Simulation summary

| Compound | Case | Functional | Al 2p3/2 binding energy shift relative to the substrate peak [eV] |
|---|---|---|---|
| bare alpha-Al2O3 (1-102) | surface Al atom (bonded to 6 O; 1.7 Å below the surface's top heavy atom; one of 10 alike) | HSE06 ΔSCF on r2SCAN+rVV10 geometries | 0.21 |